Calculated properties

compound; case; functional; remark; result
CH3OH adsorbed on Hf/N-terminated HfN(100); -; RPBE//rev-vdW-DF2; the same calculation in rev-vdW-DF2 missed its lab check; "chemisorption or physisorption energy (negative if bound) -0.30 eV; formation energy referenced to gas-phase CH4, H2O and H2 0.98 eV"
amorphous gallium zinc oxide with an atomic Ga:Zn ratio of 1:1; "O atom (bonded to 1 Ga and 2 Zn; 2.84 Å from the defect) at an O vacancy holding two H (charge 0; as two H on metals; the missing O was bonded to 2 Ga and 1 Zn; nearest metals Ga at 1.8 Å, Ga at 1.9 Å, Zn at 2.4 Å, Zn at 2.6 Å and Ga at 3.4 Å)"; r2SCAN; "such values missed their lab check; a learned potential made the glass; includes a lasting rearrangement of the glass; the sign means little, as η is near 1"; "¹⁷O QCC (C_Q) 4.38 MHz; EFG asymmetry parameter η 0.98"